DFT results

[DFT (PBEsol)] SrBaSe₂O₈ (R3̄), N_O center (3-fold site), 1 of 32 replaced: calculated gap between filled and empty levels = 0.874 eV